1. hydroxylated α-Al2O3(0001) surface with 15.3 bridging OH groups per nm², P atom (in Cl2P; bonded to 2 Cl, and to O of the surface) of reacted PCl3 (split into Cl2P (on O) and HCl (with H from the slab, with no bond to the surface)), coverage 0.73 per nm²: PBEsol ΔSCF on r2SCAN+rVV10 geometries (remark: its lab check passed, but had no case like this; other products may be lower) core-level P 2p3/2 binding energy (from the vacuum level of the adsorbate-free surface, calibrated to one measured line) 137.01 eV
2. a-SiO2 with an OH site density of 4.1 sites/nm², reaction C5H13O2Si* + H2O → C5H14O3Si + H* at a full inhibitor layer of trimethoxy(propyl)silane (bound by Si(nPr)(OMe)3 + H* → SiC5H13O2* + CH4O; 2.8 per nm²), 1.45 nm² cell, gas at 10 Pa: transition-state theory on r2SCAN+rVV10 (remark: this method missed its lab check on layers' densities and losses; one patch of a glass that a learned potential made; the loss may only thin the layer; the slab has a lower form) log10 of the net rate per site in s⁻¹, ignoring competing reactions (150 °C) -10.8, log10 of the net rate per site in s⁻¹, ignoring competing reactions (250 °C) -8.7, log10 of the net rate per site in s⁻¹, ignoring competing reactions (350 °C) -7.3, log10 of the net rate per site in s⁻¹, ignoring competing reactions (450 °C) -6.3